First-principles data

We ran r²SCAN+rVV10 on a surface In atom (bonded to 3 As; 0.7 Å below the surface's top heavy atom; one of 3 alike) of bare In0.5Ga0.5As(110) (remark: the alloy is an ordered stand-in) and found that its shortest In–As bond length is 2.59 angstrom and its maximum In–As bond length is 2.60 angstrom.